{"formula": "bare α-Al₂O₃ (0001) substrate", "case": "N atom (bonded to C and W, and to Al of the surface) of intact adsorbed W(NtBu)2(NMe2)2, adsorbed at a surface density of 0.73 × 10¹⁴ per cm²", "xc": "r2SCAN ΔSCF on r2SCAN+rVV10 geometries", "remark": "its lab check passed, but had no case like this", "N 1s core ionization energy (relative to the vacuum level of the surface with no adsorbate, calibrated using one experimental peak) [eV]": 402.83}
{"formula": "pristine molybdenum (110) substrate", "case": "Si atom (in H6NSi3; bonded to 2 H and N, and to 2 Mo of the surface; one of 3 alike) of reacted trisilylamine (split into H7NSi3 (on Mo) and 2 × H (on Mo)), adsorbed at a surface density of 0.89 × 10¹⁴ per cm²", "xc": "PBEsol ΔSCF on r2SCAN+rVV10 geometries", "remark": "its lab check passed, but had no case like this; other products may be lower", "Si 2p3/2 BE (vs. EF, one-point calibration to experiment) [eV]": 100.12}